First-principles data

formula & functional & remark & Φ$_{m}$,eff [eV] \\
\hline
interface between crystalline HfTiN$_{2}$ and ZrO$_{2}$, with 7 O/nm² at the interface & r²SCAN & a learned potential made the glass; this method failed its lab check & 4.734 \\